We ran r2SCAN on a (100) slab of Ba2Ni2SnP (No. 36) and found that its work function φ is 1.3 eV.